With r2SCAN, we obtain for CuPt4 [R-3m, rhombohedral] a Re(ε) at 633 nm of -20 and an Im(ε) at 633 nm of 21.